Simulation summary

Q: What does r2SCAN give for Ce5CO4 [I4/m] (remark: the magnetic order is undecided)?
A: The net magnetization is 0.00 Bohr magnetons per atom.